rev-vdW-DF2 gives the reaction RhCp(CO)2* → RhCp(CO)* + CO* on Rh(211) precovered with 1.7 (Cp) per nm² (slab area 1.78 × 10⁻¹⁴ cm² per cell) (remark: this method missed its lab check on clean surfaces' barriers; the layer rearranges into a higher form than its reference, and a lower one may exist; the search may have missed a lower arrangement of the layer) an energy of the transition state relative to the gas-phase reactant of -3.95 eV and an energy of the transition state less that on the clean surface, both relative to the gas of 0.67 eV.